DFT-PBEsol gives ScLa2Y (P4/mmm, #123) a density of 5.513 g/cm³, a mean distance to the nearest neighbour of 3.430 Å, a lattice constant a of 5.709 Å, a lattice constant c of 3.805 Å and a mean distance from the Sc site to its 14 nearest neighbours of 3.657 Å.
DFT-r2SCAN gives WNbC2 (R3m, #160) a density of 11.44 g/cm³, a mean distance to the nearest neighbour of 2.178 Å, a lattice constant a of 3.059 Å, a lattice constant c of 16.17 Å and a mean distance from the W site to its 6 nearest neighbours of 2.180 Å.
DFT-r2SCAN gives NbSi (Pnma) a density of 6.538 g/cm³, a mean distance to the nearest neighbour of 2.509 Å, a lattice constant a of 6.511 Å, a lattice constant b of 3.759 Å, a lattice constant c of 5.022 Å and a shortest distance from Nb to another atom of 2.607 Å.
DFT-r2SCAN predicts that HfSn3O8 (P2/m, #10) has a density of 7.504 g/cm³, a mean distance to the nearest neighbour of 2.063 Å, a lattice constant a of 4.786 Å, a lattice constant b of 3.202 Å, a lattice constant c of 9.569 Å and a β of the conventional cell of 90.21 °.
DFT-r2SCAN predicts that Ba2CuO2F (R-3m, #166) has a density of 5.008 g/cm³, a mean distance to the nearest neighbour of 2.238 Å, a lattice constant a of 4.218 Å, a lattice constant c of 25.12 Å and a mean distance from the Cu site to its 2 nearest neighbours of 1.798 Å.
DFT-r2SCAN gives SrMgSe4 (I222, #23) a density of 4.545 g/cm³, a mean distance to the nearest neighbour of 2.570 Å, a lattice constant a of 5.448 Å, a lattice constant b of 7.169 Å, a lattice constant c of 8.005 Å and a mean distance from the Se site to its first shell of neighbours of 2.413 Å.
DFT-r2SCAN predicts that MgTiAu2 (P63/mmc, #194) has a density of 10.76 g/cm³, a mean distance to the nearest neighbour of 2.701 Å, a lattice constant a of 4.499 Å, a lattice constant c of 8.212 Å and a mean distance from the Ti site to its 8 nearest neighbours of 2.886 Å.
DFT-HSE06 predicts that LiAsF6 (lithium hexafluoroarsenate) (Fm-3m, #225) has a density of 3.009 g/cm³, a mean distance to the nearest neighbour of 1.770 Å, a lattice constant a of 7.561 Å and a mean distance from the As site to its 6 nearest neighbours of 1.730 Å.
DFT-r2SCAN gives Cs3NaAu2AsP (Pm, #6) a density of 5.132 g/cm³, a mean distance to the nearest neighbour of 2.910 Å, a lattice constant a of 5.615 Å, a lattice constant b of 7.264 Å, a lattice constant c of 7.832 Å and a β of the conventional cell of 111.0 °.
DFT-r2SCAN gives CuIn2SnBi (P3m1) a density of 8.029 g/cm³, a mean distance to the nearest neighbour of 2.773 Å, a lattice constant a of 4.360 Å, a lattice constant c of 7.800 Å and a mean distance from the Cu site to its 7 nearest neighbours of 2.753 Å.
DFT-r2SCAN gives RuNiCuAl3 (P4mm, #99) a density of 6.628 g/cm³, a mean distance to the nearest neighbour of 2.525 Å, a lattice constant a of 2.975 Å, a lattice constant c of 8.612 Å and a mean distance from the Ru site to its 14 nearest neighbours of 2.714 Å.
DFT-r2SCAN predicts that Hf2Ti3ZrN6 (P-3m1, #164) has a density of 8.765 g/cm³, a mean distance to the nearest neighbour of 2.182 Å, a lattice constant a of 3.123 Å, a lattice constant c of 15.16 Å and a mean distance from the Zr site to its 6 nearest neighbours of 2.261 Å.